Compound; Space group; Case; Theory; Remark; Result
CrSi2; P6222; C40 structure, in shear on (11-21) along [1-100], other stresses relaxed; RPBE; -; "Cauchy shear stress τ under 1.4% shear deformation 2.26 GPa; Cauchy shear stress τ under 3.5% shear deformation 5.60 GPa; Cauchy shear stress τ under 7% shear deformation 10.8 GPa; Cauchy shear stress τ under 10.5% shear deformation 15.3 GPa; Cauchy shear stress τ under 14% shear deformation 18.7 GPa; Cauchy shear stress τ under 17.5% shear deformation 21.0 GPa"
NaCl (sodium chloride); Fm-3m; fully relaxed (111)[11-2] shear deformation; RPBE; -; "Cauchy shear stress τ under 21% shear deformation 2.37 GPa; Cauchy shear stress τ under 24.5% shear deformation 2.60 GPa; Cauchy shear stress τ under 25.4% shear deformation 2.65 GPa"
InP (indium phosphide); F-43m; ordered alloy with C substituting for 1 of 8 P atoms, cell formula In8P7C, SG F-43m, charge 0, shear plane (111), shear direction [11-2], other σ_ij = 0; RPBE; -; "Cauchy shear stress τ under 37.6% shear deformation 4.06 GPa; Cauchy shear stress τ under 38.5% shear deformation 3.26 GPa"
InAs (indium arsenide); F-43m; fully relaxed (111)[11-2] shear deformation; RPBE; -; Cauchy shear stress τ under 42% shear deformation 3.31 GPa
AlAs (aluminum arsenide); F-43m; shear plane (111), shear direction [11-2], constant isotropic confining pressure 8 GPa, all other stresses relaxed, stress and strain zeroed after pressurization; r2SCAN; -; "Cauchy shear stress τ under 21% shear deformation 4.33 GPa; Cauchy shear stress τ under 24.5% shear deformation 4.62 GPa; Cauchy shear stress τ under 28% shear deformation 4.86 GPa; Cauchy shear stress τ under 31.5% shear deformation 4.94 GPa; Cauchy shear stress τ under 35% shear deformation 4.94 GPa; Cauchy shear stress τ under 38.5% shear deformation 4.85 GPa"
RuSi (ruthenium monosilicide); Pm-3m; shear plane (110), shear direction [001], constant isotropic confining pressure 8 GPa, all other stresses relaxed, stress and strain zeroed after pressurization; PBEsol; past the first instability in r2SCAN; "Cauchy shear stress τ under 35% shear deformation 19.8 GPa; Cauchy shear stress τ under 38.5% shear deformation 19.5 GPa"
CdSe (cadmium selenide); P63mc; B4 structure, fully relaxed (pure) shear in the (10-10)[-12-10] system; r2SCAN; -; "Cauchy shear stress τ under 21% shear deformation 2.11 GPa; Cauchy shear stress τ under 24.5% shear deformation 2.21 GPa; Cauchy shear stress τ under 28% shear deformation 2.27 GPa; Cauchy shear stress τ under 31.5% shear deformation 2.24 GPa; Cauchy shear stress τ under 35% shear deformation 2.06 GPa"
Ti2N; P42/mnm; anti-rutile-type structure, in shear on (010) along [001], other stresses relaxed; PBEsol; -; "Cauchy shear stress τ under 1.4% shear deformation 2.10 GPa; Cauchy shear stress τ under 3.5% shear deformation 5.21 GPa; Cauchy shear stress τ under 7% shear deformation 10.3 GPa; Cauchy shear stress τ under 10.5% shear deformation 15.0 GPa; Cauchy shear stress τ under 14% shear deformation 18.9 GPa; Cauchy shear stress τ under 17.5% shear deformation 21.1 GPa"
HfC; Fm-3m; in shear on (111) along [11-2], other stresses relaxed; PBEsol; past the first instability in r2SCAN; "Cauchy shear stress τ under 42% shear deformation 56.4 GPa; Cauchy shear stress τ under 45.5% shear deformation 55.8 GPa; Cauchy shear stress τ under 49% shear deformation 53.7 GPa"
NiAl3; Pnma; cementite-type structure, axes c < a < b, in shear on (110) along [001], other stresses relaxed; RPBE; -; "Cauchy shear stress τ under 13.1% shear deformation 6.92 GPa; Cauchy shear stress τ under 13.6% shear deformation 6.93 GPa"
W (tungsten); Pm-3n; A15-type, sheared along [110] on the (001) plane, remaining stresses relaxed to zero; r2SCAN; -; "Cauchy shear stress τ under 21% shear deformation 19.5 GPa; Cauchy shear stress τ under 24.5% shear deformation 21.0 GPa"
AlN (aluminum nitride); P63mc; ordered alloy with B substituting for 1 of 4 Al atoms, wurtzite-type Al3BN4, charge-neutral Cm cell, B ordered in full (0001) layers, (10-10)[-12-10] shear with the remaining stresses relaxed to zero; RPBE; "the cell distorts with no load, and only one orientation of that was followed; B has broken a bond, so the cell is no longer wurtzite"; "Cauchy shear stress τ under 1.4% shear deformation 1.17 GPa; Cauchy shear stress τ under 3.5% shear deformation 2.90 GPa; Cauchy shear stress τ under 7% shear deformation 5.58 GPa; Cauchy shear stress τ under 10.5% shear deformation 7.84 GPa; Cauchy shear stress τ under 14% shear deformation 9.60 GPa; Cauchy shear stress τ under 17.5% shear deformation 10.7 GPa"
BeTe; F-43m; in shear on (111) along [-1-12], other stresses relaxed; PBEsol; -; "Cauchy shear stress τ under 34.1% shear deformation 10.8 GPa; Cauchy shear stress τ under 35% shear deformation 10.4 GPa"
CdTe (cadmium telluride); F-43m; fully relaxed (110)[1-10] shear deformation; RPBE; -; "Cauchy shear stress τ under 1.4% shear deformation 0.11 GPa; Cauchy shear stress τ under 3.5% shear deformation 0.28 GPa; Cauchy shear stress τ under 7% shear deformation 0.56 GPa; Cauchy shear stress τ under 10.5% shear deformation 0.82 GPa; Cauchy shear stress τ under 14% shear deformation 1.07 GPa; Cauchy shear stress τ under 17.5% shear deformation 1.30 GPa"
ZrN (zirconium nitride); Fm-3m; shear plane (110), shear direction [1-10], constant isotropic confining pressure 8 GPa, all other stresses relaxed, stress and strain zeroed after pressurization; PBEsol; past the first instability in r2SCAN; "Cauchy shear stress τ under 14% shear deformation 31.0 GPa; Cauchy shear stress τ under 17.5% shear deformation 33.0 GPa; Cauchy shear stress τ under 21% shear deformation 33.3 GPa; Cauchy shear stress τ under 24.5% shear deformation 32.3 GPa"
NiAl (nickel monoaluminide); Pm-3m; fully relaxed (110)[1-10] shear deformation; RPBE; -; "Cauchy shear stress τ under 1.4% shear deformation 0.47 GPa; Cauchy shear stress τ under 3.5% shear deformation 1.14 GPa; Cauchy shear stress τ under 7% shear deformation 2.17 GPa; Cauchy shear stress τ under 10.5% shear deformation 3.07 GPa; Cauchy shear stress τ under 14% shear deformation 3.89 GPa; Cauchy shear stress τ under 17.5% shear deformation 4.66 GPa"
Re (rhenium); P63/mmc; fully relaxed (0001)[2-1-10] shear deformation; RPBE; in r2SCAN the structure is unstable, or nearly so, even before it's strained; "Cauchy shear stress τ under 15.8% shear deformation 16.0 GPa; Cauchy shear stress τ under 17.5% shear deformation 15.1 GPa"
Co (cobalt); P63/mmc; fully relaxed (0001)[2-1-10] shear deformation; RPBE; -; "Cauchy shear stress τ under 1.4% shear deformation 1.27 GPa; Cauchy shear stress τ under 3.5% shear deformation 3.09 GPa; Cauchy shear stress τ under 7% shear deformation 5.65 GPa; Cauchy shear stress τ under 10.5% shear deformation 7.30 GPa"
RhSi; P213; B20 structure, in shear on (001) along [100], other stresses relaxed; PBEsol; -; "Cauchy shear stress τ under 17.5% shear deformation 12.1 GPa; Cauchy shear stress τ under 21% shear deformation -13.3 GPa"
Si (silicon); Fd-3m; ordered alloy with Se substituting for 1 of 16 Si atoms, cell formula Si15Se, SG R3m, charge 0, shear plane (111), shear direction [11-2], other σ_ij = 0; PBEsol; "the cell distorts with no load, and only one orientation of that was followed; a metastable form, as the cell has a lower one with no load"; "Cauchy shear stress τ under 7% shear deformation 2.20 GPa; Cauchy shear stress τ under 8.8% shear deformation 2.62 GPa"
Ge3N4 (germanium nitride); P63/m; structure type β-Si3N4, shear loading on (01-10) parallel to [0001], other σ_ij = 0; PBEsol; -; "Cauchy shear stress τ under 19.2% shear deformation 10.6 GPa; Cauchy shear stress τ under 20.2% shear deformation 10.8 GPa; Cauchy shear stress τ under 21% shear deformation 10.8 GPa; Cauchy shear stress τ under 21.4% shear deformation 10.4 GPa; Cauchy shear stress τ under 21.9% shear deformation -0.72 GPa"
Mo3Si (trimolybdenum silicide); Pm-3n; Cr3Si-type, (011)[100] shear, other stress components relaxed; r2SCAN; -; "Cauchy shear stress τ under 1.4% shear deformation 1.67 GPa; Cauchy shear stress τ under 3.5% shear deformation 4.18 GPa; Cauchy shear stress τ under 7% shear deformation 8.29 GPa; Cauchy shear stress τ under 10.5% shear deformation 12.2 GPa; Cauchy shear stress τ under 14% shear deformation 15.8 GPa; Cauchy shear stress τ under 17.5% shear deformation 18.9 GPa"
AlP; F-43m; in shear on (111) along [1-10], other stresses relaxed; RPBE; -; "Cauchy shear stress τ under 21% shear deformation 6.54 GPa; Cauchy shear stress τ under 24.5% shear deformation 7.15 GPa; Cauchy shear stress τ under 28% shear deformation 7.59 GPa; Cauchy shear stress τ under 31.5% shear deformation 7.73 GPa; Cauchy shear stress τ under 35% shear deformation 7.61 GPa; Cauchy shear stress τ under 38.5% shear deformation 7.09 GPa"
InN (indium nitride); P63mc; B4 structure, fully relaxed (pure) shear in the (10-10)[-12-10] system; PBEsol; -; "Cauchy shear stress τ under 1.4% shear deformation 0.76 GPa; Cauchy shear stress τ under 3.5% shear deformation 1.89 GPa; Cauchy shear stress τ under 7% shear deformation 3.69 GPa; Cauchy shear stress τ under 10.5% shear deformation 5.33 GPa; Cauchy shear stress τ under 14% shear deformation 6.74 GPa; Cauchy shear stress τ under 17.5% shear deformation 7.84 GPa"
IrSi (iridium monosilicide); Pnma; MnP-type cell with c > a > b, [010] shear loading on (001), otherwise stress-free; r2SCAN; -; "Cauchy shear stress τ under 14% shear deformation 14.5 GPa; Cauchy shear stress τ under 17.5% shear deformation 13.9 GPa"
W5Si3 (pentatungsten trisilicide); I4/mcm; W5Si3-type, (010)[001] shear, other stress components relaxed; PBEsol; -; "Cauchy shear stress τ under 21% shear deformation 17.3 GPa; Cauchy shear stress τ under 22.5% shear deformation 17.4 GPa; Cauchy shear stress τ under 24.5% shear deformation 17.3 GPa; Cauchy shear stress τ under 28% shear deformation 16.9 GPa"
ZnO (zinc oxide); P63mc; wurtzite phase, sheared on the (0001) plane in the [1-100] direction at a fixed pressure of −2 GPa, remaining stresses relaxed, stress and strain measured from the hydrostatically loaded crystal; PBEsol; -; "Cauchy shear stress τ under 1.4% shear deformation 0.53 GPa; Cauchy shear stress τ under 3.5% shear deformation 1.31 GPa; Cauchy shear stress τ under 7% shear deformation 2.59 GPa; Cauchy shear stress τ under 10.5% shear deformation 3.80 GPa; Cauchy shear stress τ under 14% shear deformation 4.93 GPa; Cauchy shear stress τ under 17.5% shear deformation 5.94 GPa"
SiC (silicon carbide); P63mc; B4 structure, fully relaxed (pure) shear in the (10-10)[-12-10] system; r2SCAN; -; "Cauchy shear stress τ under 21% shear deformation 36.4 GPa; Cauchy shear stress τ under 24.5% shear deformation 38.9 GPa; Cauchy shear stress τ under 28% shear deformation 40.0 GPa; Cauchy shear stress τ under 31.5% shear deformation 39.5 GPa; Cauchy shear stress τ under 35% shear deformation 37.2 GPa"
MoP (molybdenum phosphide); P-6m2; WC-type, (10-10)[-12-10] shear, other stress components relaxed; RPBE; -; "Cauchy shear stress τ under 1.4% shear deformation 1.51 GPa; Cauchy shear stress τ under 3.5% shear deformation 3.73 GPa; Cauchy shear stress τ under 7% shear deformation 7.22 GPa; Cauchy shear stress τ under 10.5% shear deformation 10.2 GPa; Cauchy shear stress τ under 14% shear deformation 12.6 GPa; Cauchy shear stress τ under 17.5% shear deformation 14.2 GPa"
VSi2 (vanadium disilicide); P6222; C40-type, sheared along [01-10] on the (0001) plane, remaining stresses relaxed to zero; RPBE; -; "Cauchy shear stress τ under 21% shear deformation 21.6 GPa; Cauchy shear stress τ under 22.8% shear deformation 20.9 GPa; Cauchy shear stress τ under 24.5% shear deformation 17.8 GPa"
Fe (iron); Im-3m; fully relaxed (123)[-1-11] shear deformation; RPBE; functionals differ widely for this metal; "Cauchy shear stress τ under 17.5% shear deformation 5.32 GPa; Cauchy shear stress τ under 21% shear deformation 5.16 GPa"